hybrid DFT (HSE06) run on low quartz (SiO2), Li_i-C_Si associate, charge 0, spin 1/2, about C1 symmetry, nucleus: C with 3 O at 1.32 to 1.40 Å, part of the defect and with the most spin finished: carbon-13 contact hyperfine coupling = 471 MHz, axial component b of the carbon-13 hyperfine tensor (A∥ = a + 2b) = 72.3 MHz, spin density integrated over the atom's Voronoi cell = 0.673 electrons, Ns↑ − Ns↓ in the atom's PAW sphere = 0.073 electrons, p-projected spin magnetization within the atom's PAW sphere = 0.350 electrons
DFT (PBEsol) run on In interface diffusion at the Ru(0001) ∥ TiN(111) CSL interface (Ti termination), 16:13 coincidence cell, rotation angle 13.9°, TiN strained by 0.3% and 0.3% (remark: the same calculation in r2SCAN missed its lab check; an idealized interface) finished: Em(In_Ru–V_Ru) along [2-1-10] = 2.56 eV, Em(In_Ru–V_Ru) along [01-10] = 2.56 eV
DFT (r2SCAN) run on non-crystalline In-Ga oxide of metal composition In:Ga = 1:2, 11 non-hydroxyl O atoms (those within 4 Å of the defect) at interstitial H (charge -1; as a hydroxyl; nearest metals Ga at 2.5 Å, Ga at 2.6 Å, In at 2.8 Å, In at 3.0 Å and In at 3.1 Å) (remark: not checked against measurements; a learned potential made the glass; metals trap two of the electrons, and in HSE06 such forms are almost never as stable as charge +1; includes a lasting rearrangement of the glass; without the cell's charged background, about 0.2 eV higher per unit of positive charge) finished: initial-state contribution to the mean oxygen 1s binding-energy shift from the same atoms in the absence of the defect = -0.08 eV
dielectric-dependent range-separated hybrid r2SCAN run on C substituting for S in an isolated 2H-WS2 monolayer biaxially compressed by 2% (remark: such values missed their lab check) finished: (0/−) charge transition level above the VBM = 1.56 eV, (0/−) charge transition level below the CBM = 1.56 eV, CTL (0/-1) w.r.t. vacuum = -4.80 eV, (−/2−) charge transition level above the VBM = 3.19 eV, (−/2−) charge transition level below the CBM = -0.06 eV, CTL (-1/-2) w.r.t. vacuum = -3.17 eV
r2SCAN+rVV10 run on clean Al(111), gain peak (mostly the antisymmetric deformation of CH3 bonded to N; the higher in wavenumber of 2 such) in the infrared difference spectrum (after less before, reacting groups only, field normal to the surface, 20 cm-1 line width) of the step SiMe3(NMe2) → SiMe3* + NMe2*, computational cell 1.1 nm² in area (remark: such values missed their lab check in r2SCAN+rVV10; the product may have lower forms) finished: harmonic wavenumber = 1496 cm⁻¹
RPBE//rev-vdW-DF2 run on O loss from adsorbed HCOOH to give CHOH* and O* on Ir(211) after preadsorption of 1.6 C5H5 per nm², slab area 1.82 × 10⁻¹⁴ cm² per cell (remark: any barrier to entering the layer is left out) finished: ETS relative to the gas-phase reactant = 0.34 eV
LAK on r2SCAN geometries run on non-crystalline In-Zn oxide of metal composition In:Zn = 1:5, O atom (bonded to 2 In and 2 Zn; 3.83 Å from the defect) at interstitial H (charge +1; as a hydroxyl; nearest metals Zn at 2.2 Å, Zn at 2.4 Å, Zn at 2.4 Å, Zn at 2.7 Å and In at 2.7 Å) (remark: such values missed their lab check; a learned potential made the glass; includes a lasting rearrangement of the glass) finished: ¹⁷O C_Q = -2.85 MHz
r2SCAN on HSE06 geometries run on wurtzite AlN, V_N-Be_Al associate, charge +1, spin 1/2, about Cs symmetry, nucleus: N with 4 Al at 1.83 to 1.93 Å, 3.13 Å from the atom with the most spin, mean of 2 alike (remark: in a test radical the isotropic part was over 25% off the all-electron value) finished: isotropic hyperfine parameter A_iso of ¹⁴N = 5.93 MHz, nitrogen-14 anisotropic hyperfine parameter (A∥ − a)/2 = 1.54 MHz
HSE06 + transition-state theory with r2SCAN prefactors run on an O vacancy in amorphous In-Ga-Zn oxide (In:Ga:Zn = 3:1:1) (remark: a learned potential made the glass; not checked against measurements) finished: SD over samples of the activation energy for defect diffusion (charge +2, 100–400 °C) = 0.29 eV
r2SCAN+rVV10 run on Si(111) with a full monolayer of OH groups in on-top sites, band of the symmetric Si-C stretch of CH3 bonded to Si (mixed with the symmetric Si-O stretch of O bonded to two Si; one mode per cell) at the reacting site after the step O-H* + SiMe3(NMe2) → O-SiMe3* + HNMe2, computational cell 1.2 nm² in area (remark: an idealized termination; the product may have lower forms) finished: harmonic wavenumber = 653 cm⁻¹, harmonic frequency with H replaced by D = 577 cm⁻¹
r2SCAN+rVV10 run on ZrN(100), bare before modification, with each of 4.8 N per nm² replaced by 3 F, periodic surface cell, 0.84 nm² in area (remark: a rebuilt layer, which a real surface needn't reach; from a provisional projection; its electronic state is in doubt) finished: mean F-Zr ICOHP for added F bonded to 2 Zr = -3.65 eV, mean fluorine–zirconium bond order (ICOBI) for added fluorine bound to 2 Zr = 0.40
RPBE on rescaled r2SCAN geometries run on NbP (I41md), free-standing 0.66 nm thick (112) film, 6 atomic layers, unlike faces with the top one Nb-terminated, with 3.4 Cl atoms/nm² adsorbed in an ordered layer on the top face (remark: functionals differ widely on its moments) finished: maximum atomic magnetic moment = 0.24 μ_B, minimum local magnetic moment (negative if antiparallel to the largest) = -0.01 μ_B, summed site magnetic moments Σm_i per 13-atom cell = 0.34 μ_B